Simulation summary

Formula; Space group; Method; 2p orbital population per C atom (occupied states); DOS-weighted average of E − E_VBM over occupied C 2p states [eV]; 1s orbital population per H atom (occupied states); DOS-weighted average of E − E_VBM over occupied H 1s states [eV]; 2p orbital population per O atom (occupied states); DOS-weighted average of E − E_VBM over occupied O 2p states [eV]
C16H12I2N4O2; P-1; r2SCAN+rVV10; 2.7; -5.57; 0.6; -6.78; 4.6; -4.99